amorphous HfO2 with 6.7 OH/nm², full inhibitor layer of pyridine (bound by pyridine → pyridine*), in-plane cell area 1.19 nm², areal density of 1.7 molecules/nm² | optB88-vdW//r2SCAN+rVV10 (remark: r2SCAN+rVV10 missed its lab check on layers' densities and losses; one more molecule would fit; one patch of a glass that a learned potential made; this layer may not form) | average reaction energy per molecule -1.16 eV | reaction energy for returning the most weakly bound molecule to the layer -0.91 eV
OH-covered Cu2O(100) (5.6 bridging OH per nm²), a model for native Cu oxide, full inhibitor layer of ethanol (bound by EtOH + OH* → C2H5O* + H2O), in-plane cell area 1.43 nm², areal density of 5.6 molecules/nm² | optB88-vdW//r2SCAN+rVV10 (remark: r2SCAN+rVV10 missed its lab check on layers' densities and losses) | average reaction energy per molecule -0.24 eV | reaction energy for returning the most weakly bound molecule to the layer -0.25 eV
amorphous InGaZnO4 with 6.9 OH/nm², full inhibitor layer of aniline (bound by aniline + OH* → C6H6N* + H2O), in-plane cell area 1.16 nm², areal density of 4.3 molecules/nm² | optB88-vdW//r2SCAN+rVV10 (remark: r2SCAN+rVV10 missed its lab check on layers' densities and losses; one patch of a glass that a learned potential made; sensitive to the site; the slab has a lower form) | average reaction energy per molecule -0.17 eV | reaction energy for returning the most weakly bound molecule to the layer 0.00 eV
bare (100) face of TiN, full inhibitor layer of ethanol (bound by EtOH → C2H5O* + ½ H2), in-plane cell area 1.78 nm², areal density of 6.7 molecules/nm² | r2SCAN+rVV10 (remark: this method missed its lab check on layers' densities and losses) | average reaction energy per molecule -1.51 eV | reaction energy for returning the most weakly bound molecule to the layer -1.42 eV
bare ruthenium(0001), full inhibitor layer of C6H6 (bound by C6H6 → C6H6*), in-plane cell area 1.57 nm², areal density of 2.5 molecules/nm² | rev-vdW-DF2//r2SCAN+rVV10 (remark: r2SCAN+rVV10 missed its lab check on layers' densities and losses) | average reaction energy per molecule -2.04 eV | reaction energy for returning the most weakly bound molecule to the layer -1.62 eV
OH-terminated a-WO3 (4.1 OH/nm²) as a model for tungsten native oxide, full inhibitor layer of ethanol (bound by EtOH + OH* → C2H5O* + H2O), in-plane cell area 1.46 nm², areal density of 3.4 molecules/nm² | HSE06-D3(BJ)//r2SCAN+rVV10 (remark: r2SCAN+rVV10 missed its lab check on layers' densities and losses; another form might fill its gaps; one patch of a glass that a learned potential made; this layer may not form) | average reaction energy per molecule -0.24 eV | reaction energy for returning the most weakly bound molecule to the layer 0.01 eV
OH-terminated α-cristobalite SiO2(101) (single silanols, 4.9 OH/nm²), full inhibitor layer of (dimethylamino)trimethylsilane (bound by SiMe3(NMe2) + H* → SiC3H9* + C2H7N), in-plane cell area 1.63 nm², areal density of 2.5 molecules/nm² | ωB97M-V//r2SCAN+rVV10 (remark: r2SCAN+rVV10 missed its lab check on layers' densities and losses) | average reaction energy per molecule -1.02 eV | reaction energy for returning the most weakly bound molecule to the layer -1.02 eV
bare WC(0001), ending in W, full inhibitor layer of aniline (bound by aniline → C6H6N* + ½ H2), 0.88 nm² cell, 3.4 molecules per nm² | RPBE//r2SCAN+rVV10 (remark: r2SCAN+rVV10 missed its lab check on layers' densities and losses; another form of the layer is likelier) | average reaction energy per molecule 0.53 eV | reaction energy for returning the most weakly bound molecule to the layer 0.62 eV
Si(100)-(2×1), with one OH and one H on each dimer, and every OH on the same side of the row, full inhibitor layer of (dimethylamino)trimethylsilane (bound by SiMe3(NMe2) + H* → SiC3H9* + C2H7N), 1.18 nm² cell, 3.4 molecules per nm² | optB88-vdW//r2SCAN+rVV10 (remark: r2SCAN+rVV10 missed its lab check on layers' densities and losses) | average reaction energy per molecule -0.97 eV | reaction energy for returning the most weakly bound molecule to the layer -1.06 eV
bare molybdenum(110), full inhibitor layer of chlorotrimethylsilane (bound by SiMe3Cl → SiC3H9* + Cl*), in-plane cell area 1.54 nm², areal density of 2.0 molecules/nm² | r2SCAN+rVV10 (remark: this method missed its lab check on layers' densities and losses; its electronic state is in doubt) | average reaction energy per molecule -2.65 eV | reaction energy for returning the most weakly bound molecule to the layer -2.66 eV
bare copper(111), full inhibitor layer of acetylacetone (enol) (bound by Hacac → C5H7O2* + ½ H2), in-plane cell area 1.48 nm², areal density of 2.7 molecules/nm² | r2SCAN+rVV10 (remark: this method missed its lab check on layers' densities and losses) | average reaction energy per molecule -0.71 eV | reaction energy for returning the most weakly bound molecule to the layer -0.62 eV
amorphous Al2O3 with 7.2 OH/nm², full inhibitor layer of butanoic acid (bound by nPrCOOH + OH* → C4H7O2* + H2O), in-plane cell area 1.11 nm², areal density of 4.5 molecules/nm² | rev-vdW-DF2//r2SCAN+rVV10 (remark: r2SCAN+rVV10 missed its lab check on layers' densities and losses; one patch of a glass that a learned potential made; the slab has a lower form) | average reaction energy per molecule -0.49 eV | reaction energy for returning the most weakly bound molecule to the layer -0.47 eV